First-principles data

## HfZrNiS4 [Cm], +1% (001) biaxial strain
DFT-PBEsol results
strain energy: 2.029 meV per atom
average in-plane stress (tensile positive): 1.733 GPa

## FeIn2Si [P63/mmc]
DFT-PBEsol results
remark: without LO-TO splitting
highest Γ-point phonon frequency: 351 1/cm

## Nb8In [Fmmm]
mBEEF results
average DOS within approximately ±0.2 eV of the Fermi level: 0.956 states/eV per atom

## AlBN2 [P-4m2], external pressure of 10 GPa
PET-OMat-S (machine-learned potential) results
average lattice thermal conductivity at 300 K: 128.6 W/m-K
κph(300 K) perpendicular to the c axis: 138.8 W/m-K
c-axis lattice thermal conductivity at 300 K: 108.2 W/m-K
average lattice thermal conductivity of the isotopically pure crystal at 300 K: 131.8 W/m-K

## Li2InAlSe4 [I-4]
DFT-r2SCAN results
wavenumber of the lowest-lying optical phonon at the Brillouin zone centre (negative if imaginary): 72.14 1/cm
average lattice thermal conductivity at 300 K: 7.165 W/m-K
κph(300 K) perpendicular to the c axis: 6.336 W/m-K
c-axis lattice thermal conductivity at 300 K: 8.822 W/m-K
average lattice thermal conductivity of the isotopically pure crystal at 300 K: 7.358 W/m-K

## LiTiPdGa [F-43m]
DFT (LDA) results
mh* (harmonic average over directions): 1.056 m_e

## CsBaCl3 [P4/mbm], on the lattice of CsSrCl3
DFT-HSE06 results
calculated electronic band gap: 6.55 eV

## GaSn3C3N [Pm]
DFT-HSE06 results
calculated electronic band gap: 1.38 eV

## tantalum pentoxide [C2/m]
DFT (LDA) results
remark: doubtful: it includes the strain energy of another functional's geometry
formation energy: -3.04 eV/atom
measured: Ta2O5 (phase not stated): formation enthalpy -488.8 kcal/mol (298 K, combustion calorimetry)

## VNi [P4/nmm]
MS-PBEl results
volume per atom: 11.9 Å3/atom

## B5N2P2As [Imm2]
DFT-PBEsol results
remark: without LO-TO splitting
highest Γ-point phonon frequency: 920 1/cm

## aluminum nitride [F-43m]
DFT-HSE06 results
calculated electronic band gap: 4.55 eV
measured: band gap 5.34 eV (zincblende)